Simulation summary

- neutral Zn atom interacting with a neutral In atom in vacuum, zero of energy at infinitely separated atoms, lowest electronic state obtained: scalar-relativistic PBE0 (remark: not checked against measurements) interaction energy (0.3 Å apart) 9104.8 eV, interaction energy (0.35 Å apart) 6100.2 eV, interaction energy (0.4 Å apart) 4267.7 eV, interaction energy (0.45 Å apart) 3069.2 eV, interaction energy (0.5 Å apart) 2186.5 eV, interaction energy (0.6 Å apart) 1167.3 eV
- amorphous InGaZnO4 with a low mass density of 4.75 g cm⁻³, In atom (bonded to 4 O at 2.03 to 2.08 Å), undefected host, quenched structure no. 6: r2SCAN with semicore states (remark: such values missed their lab check, which had only other elements; a learned potential made the glass; the sign means little, as η is near 1) quadrupole coupling C_Q of ¹¹⁵In -108 MHz